First-principles data

* intermetallic La6NiSn2(111) surface (Fm-3m), 5.9 Å thin film: r2SCAN mean nearest-neighbour (NN) spacing 2.856 angstrom, extent of the slab's atomic coordinates along the surface normal 2.896 angstrom, minimum distance between any two atoms 2.710 angstrom
* Zn2PAt(110) surface (I-42d), 6.3 Å thin film: HSE06 mean nearest-neighbour (NN) spacing 2.377 angstrom, extent of the slab's atomic coordinates along the surface normal 5.160 angstrom, minimum distance between any two atoms 2.245 angstrom
* Cd3HgSeTe3(010) surface (Cm), 9.1 Å thin film: HSE06 mean nearest-neighbour (NN) spacing 2.705 angstrom, extent of the slab's atomic coordinates along the surface normal 7.479 angstrom, minimum distance between any two atoms 2.605 angstrom
* beta-BiFeO3 (Pnma), (100) surface, 11.1 Å film: HSE06 (remark: not the ground state) mean nearest-neighbour (NN) spacing 2.030 angstrom, extent of the slab's atomic coordinates along the surface normal 10.37 angstrom, minimum distance between any two atoms 1.879 angstrom